{"compound": "aniline adsorbed on Ge(111), with one Cl on each top Ge atom", "system": "coverage 0.80 per nm², intact", "method": "r²SCAN+rVV10", "closest nonbonded contact between adsorbate C and surface Cl [Å]": 3.26}